Computed values

| crystal | space group | case | theory | remark | arsenic-75 quadrupolar coupling constant C_Q [MHz] | Voronoi spin population of the atom [electrons] |
|---|---|---|---|---|---|---|
| zinc-blende GaAs | F-43m | Os on Ga's site, charge 0, spin 1/2, about C3v symmetry, nucleus: As with 1 Os at 2.40 Å and 3 Ga at 2.46 Å, 2.4 Å from the atom with the most spin | DD-PBE0 on HSE06 geometries | sensitive to the k-mesh | -53.6 | 0.085 |